Computed values

Q: What does r2SCAN meta-GGA give for Pt₃NiTi₂Si₂ (space group Pm)?
A: The density of states within about 0.2 eV of the Fermi level is 0.623 states/eV per atom.

Task: estimate the r2SCAN meta-GGA result for WAl (space group P4/mmm).
Answer: density of states within about 0.2 eV of the Fermi level 0.504 states/eV per atom and mean Fermi velocity 8.141 10⁵ m/s

Task: estimate the PBE+D3(BJ) result for silver telluride (space group F4̄3m) (remark: doubtful: the average over energy may be far from the value at the Fermi level itself, and can even change the other way).
Answer: density of states within about 0.2 eV of the Fermi level 0.112 states/eV per atom

Task: estimate the GGA-PBEsol result for FeCoPtNi (space group Pmmm) ((001) in-plane biaxial strain of -2%).
Answer: density of states within about 0.2 eV of the Fermi level 0.726 states/eV per atom, mean Fermi velocity 3.683 10⁵ m/s, spin polarisation near the Fermi level -41.28 % and largest spin moment on one atom 2.877 μB

Task: estimate the LAK result for PdCo₅ (space group P6̄m2).
Answer: density of states within about 0.2 eV of the Fermi level 0.702 states/eV per atom, spin polarisation near the Fermi level -67.95 % and largest spin moment on one atom 1.990 μB

Task: estimate the GGA-PBEsol result for ZrPtSi₂ (space group Pmc2₁).
Answer: density of states within about 0.2 eV of the Fermi level 0.497 states/eV per atom

Q: What does GGA-PBE give for HfAu2 (space group I4/mmm)?
A: The density of states within about 0.2 eV of the Fermi level is 0.476 states/eV per atom and the mean Fermi velocity is 2.938 10⁵ m/s.

Q: What does GGA-PBE give for PdIn₃ (space group Pm3̄m) (remark: doubtful)?
A: The density of states within about 0.2 eV of the Fermi level is 0.341 states/eV per atom and the mean Fermi velocity is 10.97 10⁵ m/s.

Task: estimate the DFT-LDA result for MgTi (space group R3̄m).
Answer: density of states within about 0.2 eV of the Fermi level 0.753 states/eV per atom and mean Fermi velocity 2.897 10⁵ m/s

Q: What does r2SCAN meta-GGA give for Ag₆InSn (space group Pmm2) ((100) in-plane biaxial strain of +1%)?
A: The density of states within about 0.2 eV of the Fermi level is 0.288 states/eV per atom.

Q: What does r2SCAN meta-GGA give for α-nickel(II) sulfide?
A: The density of states within about 0.2 eV of the Fermi level is 0.657 states/eV per atom and the mean Fermi velocity is 3.317 10⁵ m/s.

Q: What does AM05 give for Fe₂PI (space group R3̄m)?
A: The density of states within about 0.2 eV of the Fermi level is 0.983 states/eV per atom, the mean Fermi velocity is 1.989 10⁵ m/s, the spin polarisation near the Fermi level is -47.10 % and the largest spin moment on one atom is 1.019 μB.

Q: What does r2SCAN meta-GGA give for ZrRuSi (space group P6̄2m)?
A: The density of states within about 0.2 eV of the Fermi level is 0.421 states/eV per atom.

Q: What does GGA-PBE give for Zn3AsSb (space group Pm-3m) (remark: doubtful)?
A: The density of states within about 0.2 eV of the Fermi level is 0.906 states/eV per atom.

Task: estimate the r2SCAN+rVV10 result for LuSnPBr (space group R3m).
Answer: density of states within about 0.2 eV of the Fermi level 0.520 states/eV per atom and mean Fermi velocity 2.608 10⁵ m/s

Task: estimate the GGA-PBE result for CoNi₃Si₄ (space group R3) (strained +4.5% in shear between [0001] and [112̄0]).
Answer: density of states within about 0.2 eV of the Fermi level 0.315 states/eV per atom, energy relative to the unstrained cell 5.433 meV/atom and shear stress 3.268 GPa